Crystal, Symmetry, System, Theory, Remark, Result
Ge-on-Hf substitutional defect near the amorphous HfO2/amorphous SiO2 heterointerface, -, "0.1 Å from interface 2 in a-HfO2, coordinated by 7 O", HSE06, one site in one model; includes a wider rearrangement of the stack; involves a charge at which the stack's own anions bond to each other; not converged with the cell's size; this method missed its lab check, effective correlation energy U (charge +1) -1.83 eV
bixbyite In2O3, Ia-3, "Mg on In's site, on the In site with 6 O neighbours at a mean 2.19 Å, net spin 2 μB at charge +1 and 1 μB at charge 0", DD-r2SCAN + one-dimensional multiphonon theory with HSE06 coupling, "the same atoms are lower as another defect; other routes probably dominate; such values missed their lab check badly, and real capture can be far faster", direct multiphonon capture cross-section at 300 K (electron capture at charge +1) 7.7e-21 cm²
"H-transfer step from adsorbed CCCHCHO to the Ir(100) surface, CCCHCHO* → CCCHCO* + H*", -, -, rev-vdW-DF2, this method missed its lab check, activation barrier from the adsorbed reactant 0.59 eV
(001)-oriented anatase TiO2 after surface hydroxylation (4.7 × 10¹⁴ terminal OH groups/cm²), -, "O atom (in C2H3O2; bonded to C; accepting 2 H bonds from O) of the adsorbed product of the step OH* + AcOH → OAc* + H2O, adsorbed at a surface density of 0.78 × 10¹⁴ per cm²", HSE06 ΔSCF on r2SCAN+rVV10 geometries, not checked against measurements; the real surface's full reconstruction is left out; the product may have lower forms, core-level O 1s binding-energy shift (relative to O bonded to C in gaseous AcOH) -0.87 eV